HSE gives Ba2CuMn2F14 in C2/c a calculated minimum direct energy gap of 3.85 eV. HSE predicts that Ba6P2NBr3 in C2/m has a calculated minimum direct energy gap of 1.96 eV and a bandgap calculated with spin–orbit coupling (SOC) of 1.90 eV.